DFT results

| Crystal | Space group | System | Functional | Remark | Result |
|---|---|---|---|---|---|
| IrGe2 | Fm-3m, No. 225 | - | MS0 | - | density of states within about 0.2 eV of the Fermi level 0.398 states/eV per atom |
| CaCo2Si2 | I4/mmm, No. 139 | uniaxially strained by +2% along [110] | HSE06 hybrid DFT | without LO-TO splitting | highest zone-center phonon 398 cm-1 |
| SiP | P-3m1, No. 164 | +2% biaxial strain parallel to (0001) | r2SCAN+rVV10 | - | energy relative to the unstrained cell 10.28 meV/atom; mean in-plane stress, positive in tension 3.925 GPa |
| KAgF6 | R-3m, No. 166 | at a pressure of 6 GPa | SCAN+rVV10 | - | volume 12.4 Å³/atom |
| InGa4P2As3 | R3m | at 1 GPa | HSE06 hybrid DFT | - | change in volume -1.306 % |
| CsBiSeS | Cm, No. 8 | - | DFT (PBEsol) | - | bulk modulus 37 GPa |
| TiAg2Au | Fmmm, No. 69 | - | DFT (PBEsol) | doubtful: it relaxed to a cell whose proportions differ from the given one's by over 8% | density of states within about 0.4 eV of the Fermi level 0.911 states/eV per atom; spin polarisation near the Fermi level 9.39 %; highest zone-centre vibration of the computed cell 221.4 cm⁻¹; largest spin moment on one atom 0.286 μB; energy of mixing from TiAu3 and TiAg3 in the I4/mmm structure -18.42 meV/atom |
| CrMn2Pd | Fm-3m, No. 225 | - | DFT-LDA | doubtful | volume 12.1 Å³/atom |
| CsRbH2I4 | I422 | - | HSE06 hybrid DFT | - | bulk modulus 8 GPa |
| Si2C | I-4m2, No. 119 | - | DFT-LDA | - | theoretical band gap 0.00 eV |
| MnSiO3 | R-3 | on the lattice of MnGeO3 | PET-OMat-S (machine-learned potential) | - | lowest optical phonon at the zone centre (negative if imaginary) 132.6 cm⁻¹ |
| Cs2KTlCl6 | Fm-3m, No. 225 | - | r2SCAN meta-GGA | - | volume 34.2 Å³/atom |
| Sr2Sn3O8 | C2/m, No. 12 | - | HSE06 hybrid DFT | - | theoretical band gap 4.15 eV |
| CsPb2F5 | I4/mmm, No. 139 | uniaxially strained by +1.6% along [100] | WC | - | theoretical smallest direct gap 3.538 eV |
| Ge3Bi2Se2Te4 | R3m, No. 160 | - | r2SCAN+rVV10 | - | formation energy -0.13 eV/atom |
| Mg2Cd2HgTe5 | R3m, No. 160 | at a pressure of 4.5 GPa | HSE06 hybrid DFT | - | theoretical band gap 1.58 eV |